Formula, Space group, System, Theory, Remark, Result
cyclo[C(CH2)CHCCHCH] on D0₂₃ ZrAl3(110) with Al termination, -, -, optB88-vdW//rev-vdW-DF2, the same calculation in rev-vdW-DF2 missed its lab check, formation energy relative to CH4(g) and H2(g) 6.36 eV
"As dangling bond with one As, one Ga and one In back-bond, its As atom replaced by O, near the interface of Al2O3 on As-terminated In0.5Ga0.5As(001)", -, "1.3 Å into the In0.5Ga0.5As from interface 2, the lower As-terminated (001) face of In0.5Ga0.5As against Al2O3", DFT-HSE06, one site in one model, "spin-only total magnetic moment of the supercell, charge state 0 0.00 μ_B; shortest bond length of the O atom, to As, charge state 0 1.788 Å; net atomic charge on the O atom from IAO population analysis, charge state 0 -0.83 e"
"α-quartz SiO2(0001), geminal silanol density 9.7 nm⁻², loaded with 2.8 nm⁻² HCl", -, "one impact of a neutral 50 eV Ar atom, incident along the normal, on a line that passes 1.88 Å from Cl 2.1 Å above the top and 0.48 Å from H 0.6 Å above the top, slab at 0 K, depths below the host's highest atom, negative above it", r2SCAN molecular dynamics, "the slab is thin for this impact; one trajectory, not a mean", instantaneous depth of the bombarding particle 0.8 fs into the trajectory -5.31 Å; instantaneous depth of the bombarding particle 5 fs into the trajectory -4.66 Å; instantaneous depth of the bombarding particle 9.2 fs into the trajectory -4.01 Å; instantaneous depth of the bombarding particle 13.4 fs into the trajectory -3.37 Å; instantaneous depth of the bombarding particle 17.6 fs into the trajectory -2.73 Å; instantaneous depth of the bombarding particle 22 fs into the trajectory -2.10 Å
"Fe at the Mo/β-Si3N4 coincidence phase boundary, (110) plane of Mo against (0001) plane of β-Si3N4", -, "one solute atom per 1.05 nm², matched at 15:2 surface cells, rotated by 19.5°, Si3N4 strained by 3.6% and 1.5%", DFT-r2SCAN, "not checked against measurements; an idealized interface, with no sites tried inside the Si3N4", "solute binding energy at the most stable site relative to a substitutional site in bulk Mo, negative if bound -0.83 eV"
"aqueous conversion of [Cr(C2H7NO)(C2H8NO)(OH)(H2O)2]³⁺ (octahedral, quartet, ligand bound by 2 alcohol OH and 1 amine N, protonated at amine N and coordinated alcohol O ×2) to [Cr(C2H7NO)(C2H8NO)(OH)(H2O)3]³⁺ (octahedral, quartet, ligand bound by 1 alcohol OH and 1 amine N, protonated at alcohol O, amine N and coordinated alcohol O)", -, "balanced by liquid water; ligand, in any protonation state: ethanolamine", LC-ωPBE-D3(BJ)/SMD//B3LYP-D4 with no outer waters, not checked against measurements, standard Gibbs energy change at 25 °C 14.9 kJ/mol
zinc-blende GaAs, -, "gallium antisite on the arsenic site adjacent to lithium in an interstitial position, charge 0, Cs but nearly C3v symmetry, local vibrational mode: the 2nd highest of 4", DFT-r2SCAN, a nearby empty level may soften the modes too much, isotope shift Δω of the harmonic mode frequency for the ⁶Li defect relative to the ⁷Li defect 25.3 cm⁻¹
TiN(100) after 1.4 per nm² N-to-3 Cl replacements on the bare surface, -, "recoil ejection of TiCl from the surface, kick along the outward normal to the group TiCl as a whole with ligands that it shared with its neighbours, which has 4 Ti-N and 3 Cl-Ti bonds to the surface and whose Ti lies 2.53 Å below the highest atom, 0.71 nm² cell at 0 K, one trajectory after a recoil of 9.946 eV, the departing fragment being the kicked atoms with any ligands that hung on them, less any that have broken away", r2SCAN molecular dynamics, -, spin moment integrated in the departing fragment's atomic spheres at 12.54 fs 0.00 μ_B; spin moment integrated in the departing fragment's atomic spheres at 22.66 fs 1.16 μ_B; spin moment integrated in the departing fragment's atomic spheres at 36.06 fs 1.44 μ_B; spin moment integrated in the departing fragment's atomic spheres at 51.05 fs 1.58 μ_B; spin moment integrated in the departing fragment's atomic spheres at 66.98 fs 1.64 μ_B; spin moment integrated in the departing fragment's atomic spheres at 83.24 fs 1.46 μ_B
"HfO2(-111) (monoclinic, clean surface)", -, "one impact of a neutral 25 eV Ar atom, incident at 75° from the normal, on a line that passes 1.67 Å from Hf 0.9 Å below the top and 1.94 Å from O 0.4 Å below the top, slab at 0 K, depths below the host's highest atom, negative above it", r2SCAN molecular dynamics, "one trajectory, not a mean", distance from the projectile to the nearest atom at 36.6 fs 2.90 Å; distance from the projectile to the nearest atom at 42.6 fs 3.07 Å; distance from the projectile to the nearest atom at 78.1 fs 2.31 Å; distance from the projectile to the nearest atom at 85.5 fs 2.10 Å; distance from the projectile to the nearest atom at 103.1 fs 2.40 Å; distance from the projectile to the nearest atom at 133.8 fs 3.60 Å
"heavily beryllium-doped AlP (F-43m, 1.5×10²¹ dopant atoms/cm³ on 6.25% of the aluminum sites)", -, "periodic array of neutral dopants, at the undoped r2SCAN lattice, site symmetry -43m", DFT-r2SCAN, not checked against measurements, average bond length around Be 2.239 Å; magnitude of the Be off-centring from the lattice site 0.00 Å; mean nearest-neighbour distance at the substitution site in the pristine host 2.372 Å
an O vacancy with added N near the interface of amorphous Al2O3 on amorphous InGaZn4O7, -, 1.0 Å into the amorphous InGaZn4O7 from interface 1, HISS, one site in one model; a metastable level in HSE06; a nearby site is lower; a lower state of another sort isn't counted; includes a wider rearrangement of the stack; an unsure charge correction; the same calculation in HSE06 missed its lab check, thermodynamic charge-state transition energy (+5/+4) measured from the valence band top of amorphous InGaZn4O7 1.45 eV
CdF2 bulk, Fm-3m, etch reaction CdF2(s) + CH3OH(g) → CdF(OCH3)(g) + HF(g), HSE06-D3(BJ)//r2SCAN+rVV10, only r2SCAN+rVV10 has a lab check's verdict, overall reaction energy per removed atom 3.34 eV
"amorphous multicomponent oxide with In, Ga and Zn cations in a mole ratio of 1:1:2", -, "O atom (bonded to 2 In and 1 Ga; 3.40 Å from the defect) at an O vacancy holding two H (charge 0; as two H on metals; the missing O was bonded to 1 Ga and 2 Zn; nearest metals Ga at 1.9 Å, Zn at 1.9 Å, Zn at 2.1 Å, Zn at 3.1 Å and Ga at 3.3 Å)", LAK on r2SCAN geometries, such values missed their lab check; a learned potential made the glass, NQCC C_Q for ¹⁷O 4.75 MHz
tetragonal ordered AlSb0.5As0.5, "P-4m2, no. 115", "substitutional lead on the aluminum site, an ordered alloy, with the pure elements as reservoirs", DFT-HSE06, not checked against measurements, defect formation energy with E_F halfway between the VBM and CBM 1.57 eV; favoured charge state with the Fermi energy at the middle of the band gap 1 e; formation energy in the +1 charge state with the Fermi level at the valence band maximum 0.90 eV; formation energy in the 0 charge state with the Fermi level at the valence band maximum 1.95 eV
cubic Ni1 Si2, "Fm-3m, no. 225", "substitutional silver on the nickel site, rich limits set by the pure elements or spontaneous vacancies, ignoring other compounds", DFT-r2SCAN, not checked against measurements, heat of solution of bulk silver at the Ni-rich limit 3.26 eV; heat of solution of bulk silver at the Si-rich limit 2.92 eV
"Si(100)-(2×1):H,NH2 with one of each on every dimer and all NH2 along the same edge of the row", -, "C atom (bonded to 3 H and C; one of 3 alike) of intact adsorbed AlEt3, coverage 0.85 per nm²", r2SCAN ΔSCF on r2SCAN+rVV10 geometries, not checked against measurements, "ΔBE(C 1s) vs. C bonded to 3 H and C in AlEt3(g) -1.82 eV; initial-state component of the C 1s core-level binding energy shift, referenced to C bonded to 3 H and C in isolated gas-phase AlEt3 -0.57 eV; screening contribution to the C 1s CLS with respect to C bonded to 3 H and C in AlEt3(g) -1.25 eV"
polar orthorhombic (Pca21) HfO2 with Cr on 12.5% of the cation sites and compensating vacancies on 3.12% of the O sites, -, "stress-free, one quasi-random Hf28Cr4O62 cell, uniform polarization reversal with oxygen crossing the cation planes, through Pbcm", DFT-r2SCAN, not checked against measurements; includes an atom's hop to another site, "polarization reversal barrier 172.8 meV per formula unit; reaction energy of polarization switching, E_final − E_initial, without dopant rearrangement 21.7 meV per formula unit; half of the polarisation reversal 2P_s along the c-axis 75.7 μC/cm2"
reaction Ti(N(CH3)2)2Cl2* → Ti(N(CH3)2)Cl2* + N(CH3)2* on Si-terminated C54-TiSi2(111) precovered with 8.8 Cl per nm², -, 1.36 nm² cell, harmonic transition-state theory on RPBE//rev-vdW-DF2, "the surface itself rearranges; the layer rearranges into a lower form than its reference; counts from the reactant's rearranged layer; the top may be too high, as its layer is in a higher form than the reactant's; the search may have missed a lower arrangement of the layer; may include a further rebuilding of the surface; DFT didn't follow the whole path; may be too fast, as any rise to the separated fragments isn't counted; the reactant is unbound in this method, so this means little", decadic logarithm of the forward rate coefficient in s⁻¹ at 200 °C -61.7; decadic logarithm of the forward rate coefficient in s⁻¹ at 300 °C -49.5; decadic logarithm of the forward rate coefficient in s⁻¹ at 400 °C -41.0
amorphous Ru46W28N26 with one Ru atom replaced by Re, -, mean over sites, DFT-r2SCAN, not checked against measurements; a learned potential made the glass; only 2 sites gave a value, substitution energy with bulk Re and bulk Ru as reference states -0.20 eV
aqueous cleavage of the Ge-Ge bond of GeH2(OH)-GeH3 (a cluster model of germanium) by HF with H3O⁺, -, "3 further explicit waters, etchant at 1 mol/L, its parts already together, direct path with no adduct", PBE0-D3(BJ)/SMD//B3LYP-D4, this method missed its lab check; the change with temperature is unreliable; ωB97M-V's barriers for Ge and SiGe are far above those from measured etch rates, lg(k/s⁻¹) per bond from Eyring theory at 80 °C and c(preassociated etchant) = 1 mol/L -11.6
ferroelectric Pca2_1 HfO2(001) film sandwiched between W(110) electrodes under short-circuit conditions, -, "8 cation planes thick, bcc W strained to fit the film, abrupt single-domain model, polarization counted from cubic fluorite, with 1/2 N added for each outermost cation at its top interface, polarized toward the top interface", r2SCAN+rVV10, not checked against measurements, out-of-plane electric field in the film (negative when opposite to the polarization) 1.0 MV/cm
gas-phase dissociation WCl5(thf)⁺ → WCl5⁺ + THF, -, thf: tetrahydrofuran, ωB97M-V//ωB97X-D3(BJ), not checked against measurements; far from the other functionals, E_diss at 0 K 1.80 eV
amorphous In-Zn oxide (In:Zn = 5:1), -, O atom (of those within 4 Å) whose 1s level changes most at an O vacancy holding two H (charge 0), LAK on r2SCAN geometries, such values missed their lab check; a learned potential made the glass; some sites aren't minima in HSE06; some sites include a lasting rearrangement of the glass, average absolute ¹⁷O quadrupole coupling constant C_Q for 8 sites 2.86 MHz; min abs(C_Q) of ¹⁷O over 8 sites 1.78 MHz; maximum magnitude of the ¹⁷O quadrupolar coupling constant C_Q over 8 sites 4.09 MHz; standard deviation (1σ) of the magnitude of the ¹⁷O quadrupolar coupling constant C_Q over 8 sites 0.91 MHz; average absolute ¹⁷O quadrupole coupling constant C_Q for the 3 sites where O is bonded to 3 In and 1 Zn 3.53 MHz; ⟨abs(C_Q)⟩ of ¹⁷O over 4 sites bonded to 4 In 2.09 MHz
gas-phase formation of SiH2F2 and HI from SiH2FI and HF by protonolysis, -, -, PW6B95-D3(BJ)//ωB97X-D3(BJ), the same calculation in ωB97M-V missed its lab check on activation energies, activation enthalpy at 298 K relative to the separated reactants on the singlet surface 79.4 kJ/mol
wurtzite GaN with 25% Ca and 12.5% Nb on the cation sublattice, -, "stress-free, one quasi-random Ga30Ca12Nb6N48 cell, single domain", DFT-HSE06, not checked against measurements, e31 piezoelectric coefficient -0.66 C/m2; e15 piezoelectric coefficient -0.29 C/m2; effective e31 of a clamped film -0.59 C/m2